r2SCAN+rVV10 gives SnS (space group P3m1) (+1.5% (0001) biaxial strain) an E_strained − E_unstrained of 2.378 meV/atom and an average in-plane normal stress (+ tensile, − compressive) of 0.916 GPa.